Iron at the zinc position (FeZn) (next to 3 Se and 1 Te) in Zn₃Se₂Te [C222, No. 21] (1-in-12 replacement) was studied in HSE06, where its substitutional energy equals 0.4 eV.

Zr substituting for Al (site 1 of 2) in SrAl4O7 [C2/c] (1 in 8) was studied in r²SCAN+rVV10, where its substitutional energy equals 1.4 eV.

Within OFR2, ruthenium at the iridium position (RuIr) in Ba₂Ir₂BSn₂ [C2/m, No. 12] (1-in-8 replacement) (remark: doubtful: it includes the strain energy of another functional's geometry) is found to have a substitutional energy of 0.7 eV.

Cobalt at the titanium position (CoTi) in titanium dioxide-II [Pbcn, No. 60] (1-in-8 replacement) was studied in mBEEF (remark: doubtful: it includes the strain energy of another functional's geometry), where its substitutional energy equals 7.8 eV.

Cadmium at the zinc position (CdZn) (next to 2 Ge and 1 Zn) in La₂Zn₃Ge [Pmm2, No. 25] (1-in-12 replacement) was studied in MACE-MPA-0 (machine-learned potential), where its substitutional energy equals 0.3 eV.

Within PBEsol, copper at the iridium position (CuIr) (next to 4 Ir and 8 Ta) in Ta₃WIr₄ [Pmmm, No. 47] (1-in-16 replacement) is found to have a substitutional energy of 1.3 eV.

Within SOGGA, Se substituting for O (next to 2 Ca and 3 Ti) in CaTi2O4 [Cmcm] (1 in 24) (remark: doubtful: it includes the strain energy of another functional's geometry) is found to have a substitutional energy of 6.0 eV.

Within r²SCAN+rVV10, chromium at the magnesium position (CrMg) (4-fold site) in magnesium orthosilicate [Cmc2₁, No. 36] (1-in-12 replacement) (remark: doubtful: it includes the strain energy of another functional's geometry) is found to have a substitutional energy of 2.7 eV.

Manganese at the cobalt position (MnCo) in Y₂CoNiB₂N₂ [P4̄m2, No. 115] (1-in-4 replacement) was studied in r²SCAN, where its substitutional energy equals 0.7 eV.

Platinum at the palladium position (PtPd) in Sr₂PdSn₃ [Fmmm, No. 69] (1-in-4 replacement) was studied in MACE-MPA-0 (machine-learned potential), where its substitutional energy equals -0.2 eV.

Cobalt at the iron position (CoFe) in Fe₂AlGe [Fm3̄m, No. 225] (1-in-16 replacement) was studied in PBEsol, where its substitutional energy equals -0.4 eV.

Silicon at the silver position (SiAg) in Ti₂Ag [I4/mmm, No. 139] (1-in-9 replacement) was studied in HSE06, where its substitutional energy equals -0.6 eV.